Simulation summary

According to transition-state theory on r2SCAN+rVV10, the reaction [C6H5N]H* + MoCl5 → [C6H5N]MoCl4* + HCl at a full inhibitor layer of aniline (bound by aniline → C6H6N* + ½ H2; 2.6 per nm²) on clean Mo(110) surface (10 Pa gas pressure, 1.54 nm² cell) (remark: not checked against measurements; each molecule is taken to wait as the bound ion; the adsorbed precursor is ionized, so this holds only at about one per cell; with estimated vibrations) has a log10 of the net turnover frequency in s⁻¹ at 250 °C, neglecting competing reactions of -5.0, a log10 of the net turnover frequency in s⁻¹ at 400 °C, neglecting competing reactions of -1.2 and a log10 of the net turnover frequency in s⁻¹ at 550 °C, neglecting competing reactions of 1.1.
At the transition-state theory on HSE06-D3(BJ)//r2SCAN+rVV10 level, the reaction Mo(CO)6 → Mo(CO)5* + CO at a full inhibitor layer of butyltrihydroxysilane (bound by Si(nBu)(OH)3 + OH* → SiC4H11O3* + H2O; 3.6 per nm²), less one molecule per cell, on amorphous Al2O3 with 7.2 OH per nm² (1.11 nm² cell, gas at 10 Pa) (remark: not checked against measurements; one patch of a glass that a learned potential made; the slab has a lower form; with estimated vibrations) shows a log10 of the net turnover frequency in s⁻¹ at 150 °C, neglecting competing reactions of -22.2, a log10 of the net turnover frequency in s⁻¹ at 250 °C, neglecting competing reactions of -17.9 and a log10 of the net turnover frequency in s⁻¹ at 350 °C, neglecting competing reactions of -15.0.
At the transition-state theory on r2SCAN+rVV10 level, the reaction [Cl]* + Ru(EtCp)2 → EtCp* + [Cl]Ru(EtCp) (Ru(EtCp)2 = bis(ethylcyclopentadienyl)ruthenium) at a full inhibitor layer of trichloro(propyl)silane (bound by Si(nPr)Cl3 → SiC3H7Cl2* + Cl*; 2.0 per nm²) on clean Cu(111) surface (10 Pa gas pressure, 1.48 nm² cell) (remark: not checked against measurements; a lower path may exist; no saddle was found; the products lie above the transition state; with estimated vibrations) shows a log10 of the net turnover frequency in s⁻¹ at 150 °C, neglecting competing reactions of -30.5, a log10 of the net turnover frequency in s⁻¹ at 250 °C, neglecting competing reactions of -24.1 and a log10 of the net turnover frequency in s⁻¹ at 350 °C, neglecting competing reactions of -19.9.
At the transition-state theory on optB88-vdW//r2SCAN+rVV10 level, the reaction Hf(OtBu)4 → C16H35HfO4* + H* (by C-H scission; Hf(OtBu)4 = tetrakis(tert-butoxo)hafnium) at a full inhibitor layer of acetic acid (bound by AcOH → C2H3O2* + ½ H2; 7.6 per nm²) on clean Ru(0001) surface (10 Pa gas pressure, 1.57 nm² cell) (remark: not checked against measurements; from a constrained structure, not a true saddle; the final products' energy is unknown; the inhibitors move aside, over an unknown barrier; with estimated vibrations) shows a log10 of the net turnover frequency in s⁻¹ at 150 °C, neglecting competing reactions of -51.0, a log10 of the net turnover frequency in s⁻¹ at 250 °C, neglecting competing reactions of -42.4 and a log10 of the net turnover frequency in s⁻¹ at 350 °C, neglecting competing reactions of -36.5.